DFT results

GGA-PBE predicts that CrZnSSe (Cm) (remark: not the ground state) has a mean distance from the Cr site to its 4 nearest neighbours of 2.411 Å.